{"compound": "sphalerite ZnSe", "system": "(110) surface, 8.0 Å slab", "method": "PBE+D3", "surface energy γ [J/m2]": 0.58, "expt.": "surface energy = 0.6 J/m² ((110) face, fracture energy, fracture experiments)"}